DFT results

cubic MoNa2O4; PBE+D3; clamped-ion dielectric permittivity ε(∞): 2.91
CuB2O4 (I-42d); LDA; clamped-ion dielectric permittivity ε(∞): 6.07
rhombohedral AlPrO3; r²SCAN; clamped-ion dielectric permittivity ε(∞): 4.27
orthorhombic HfPbO3 (Pbam); B3LYP; clamped-ion dielectric permittivity ε(∞): 5.09
chalcopyrite-type ZnSiP2; revPBE+D3; clamped-ion dielectric permittivity ε(∞): 10.3; vs lab value: electronic permittivity 9.26 (in the basal plane, 300 K, infrared reflectivity)
KVO3 (Pbcm); PBE0; clamped-ion dielectric permittivity ε(∞): 2.88
CsCl-type TlBr (Pm-3m); PBE+D3 (remark: D3 may have made this false); clamped-ion dielectric permittivity ε(∞): 5.56; vs lab value: electronic permittivity 5.4 (square of refractive index)
lawrencite (FeCl2), r2SCAN+U+rVV10 relaxed structure; r2SCAN+U+rVV10 with independent particles and G0W0's gap; clamped-ion dielectric permittivity ε(∞): 3.87
ZnSnSb2 (I-42d), on the r2SCAN+rVV10 structure; r2SCAN+rVV10 with independent particles and r2SCAN+rVV10's gap; clamped-ion dielectric permittivity ε(∞): 17.7
Sr(NO3)2 (Pa-3); PBE0; clamped-ion dielectric permittivity ε(∞): 2.35; vs lab value: electronic permittivity 2.46
triclinic Mo2Ag2O7; LDA; clamped-ion dielectric permittivity ε(∞): 7.35
cubic TiSrO3 (Pm-3m); r2SCAN0; clamped-ion dielectric permittivity ε(∞): 4.76; vs lab value: electronic permittivity 6.2 (square of refractive index)
ZnLiPO4 (Cc); PBE0; clamped-ion dielectric permittivity ε(∞): 2.46
hexagonal GaS; PBE+D3; clamped-ion dielectric permittivity ε(∞): 6.49; vs lab value: electronic permittivity 5.3 (hexagonal, along c)
geikielite (TiMgO3) (R-3); r2SCANh; clamped-ion dielectric permittivity ε(∞): 4.15
scheelite-type MoSrO4; HSE06+D3; clamped-ion dielectric permittivity ε(∞): 3.35